According to r²SCAN+rVV10, the band of the bend of SiH bonded to three Si (2 modes per cell) at the reacting site after the step BH3(g) → BH2* + H* (at two neighbouring top atoms (bare Si and bare Si)) on Si(111) surface with all other sites capped by H (in-plane cell area of 1.2 nm²) (remark: the product may have lower forms) has a harmonic wavenumber of the band's lowest mode of 626 cm-1 and a harmonic wavenumber of the band's highest mode of 635 cm-1.

According to r²SCAN+rVV10, the band of the rock of CH3 bonded to Si (mixed with the antisymmetric Si-C stretch of CH3 bonded to Si; the 3rd highest in wavenumber of 3 such; 2 modes per cell) at the reacting site before the step O-SiMe3* + AlMe2(OiPr) → O-AlMe(OiPr)* + SiMe4 (earlier: SiMe3(NMe2) binds at O-H and loses NMe2 as HNMe2) on alpha-cristobalite SiO₂ (101) surface carrying 4.9 × 10¹⁴ single silanols/cm² (in-plane cell area of 1.6 nm²) (remark: such values missed their lab check in r2SCAN+rVV10) has a harmonic wavenumber of the band's lowest mode of 665 cm-1 and a harmonic wavenumber of the band's highest mode of 694 cm-1.

At the r²SCAN+rVV10 level, the band of the bend of CH bonded to two C and Ru (mixed with the skeletal bend at CH bonded to two C and Ru; the 7th highest in wavenumber of 7 such; 10 modes per cell) at the reacting site after the step RuCp2 → Ru(C5H5)* + C5H5* on Ru(0001), with a quarter layer of O in hcp hollows (2×2) (in-plane cell area of 1.0 nm²) (remark: such values missed their lab check in r2SCAN+rVV10; the product may have lower forms) shows a harmonic wavenumber of the band's lowest mode of 747 cm-1 and a harmonic wavenumber of the band's highest mode of 836 cm-1.

According to r²SCAN+rVV10, the band of the wag of SH2 bonded to Zn (mixed with the rock of SH2 bonded to Zn; the lower in wavenumber of 2 such; 2 modes per cell) at the reacting site before the step S-H* + HfCl4 → S-HfCl3* + HCl on H₂S/zb-ZnS(110) (one molecule per top-layer Zn, 1/3 dissociated into SH and H) (in-plane cell area of 1.2 nm²) has a harmonic wavenumber of the band's lowest mode of 509 cm-1 and a harmonic wavenumber of the band's highest mode of 517 cm-1.

According to r²SCAN+rVV10, the band of the Si-N stretch of NH2 bonded to Hf and Si (mixed with the motion of the slab's own bonds; symmetric Si-N stretch of N bonded to Hf and two Si; 5 modes per cell) at the reacting site after the step N-HfCl2(NH2)* + NH3 → N-HfCl(NH2)2* + HCl (earlier: HfCl4 binds at N-H and loses Cl as HCl, then NH3 replaces the grafted group's Cl with NH2, releasing HCl) on (0001) face of beta-Si₃N₄ carrying 6.0 NH₂ sites and 6.0 NH sites per nm² (in-plane cell area of 1.5 nm²) (remark: such values missed their lab check in r2SCAN+rVV10; the product may have lower forms; less sure, as it couples to atoms that were held) has a harmonic wavenumber of the band's lowest mode of 770 cm-1, a harmonic wavenumber of the band's highest mode of 846 cm-1, a harmonic wavenumber (as seen by a field normal to the surface) of 840 cm-1 and a harmonic wavenumber (as seen by a field parallel to the surface) of 818 cm-1.

According to r²SCAN+rVV10, the band of the rock of CH3 bonded to C (mixed with the twist of CH2 bonded to C and Ir; twist of CH2 bonded to C and Zn; the highest in wavenumber of 3 such; 2 modes per cell) at the reacting site after the step ZnEt2 → ZnEt* + Et* on bare Ir(111) (1.0 nm² cell) (remark: such values missed their lab check in r2SCAN+rVV10; noisy force constants; the product may have lower forms) has a harmonic wavenumber of the band's lowest mode of 1229 cm-1 and a harmonic wavenumber of the band's highest mode of 1236 cm-1.

At the r²SCAN+rVV10 level, the band of the antisymmetric C-H stretch of CH3 bonded to Si (6 modes per cell) at the reacting site after the step O-H* + SiMe3(NMe2) → O-SiMe3* + HNMe2 on OH-terminated amorphous HfO₂ (6.7 OH nm⁻²) (in-plane cell area of 1.2 nm²) (remark: such values missed their lab check in r2SCAN+rVV10; one small patch, and a learned potential made the glass; the product may have lower forms) shows a harmonic wavenumber of the band's lowest mode of 3068 cm-1, a harmonic wavenumber of the band's highest mode of 3096 cm-1, a harmonic wavenumber (as seen by a field normal to the surface) of 3077 cm-1 and a harmonic wavenumber (as seen by a field parallel to the surface) of 3088 cm-1.

According to r²SCAN+rVV10, the band of the skeletal bend at C bonded to Mo and O (mixed with the skeletal bend at Mo bonded to three Al and five C; the highest in wavenumber of 4 such; 3 modes per cell) at the reacting site after the step Mo(CO)6 → Mo(CO)5* + CO* on bare aluminum (111) substrate (in-plane cell area of 1.1 nm²) (remark: such values missed their lab check in r2SCAN+rVV10; the product may have lower forms) has a harmonic wavenumber of the band's lowest mode of 574 cm-1 and a harmonic wavenumber of the band's highest mode of 602 cm-1.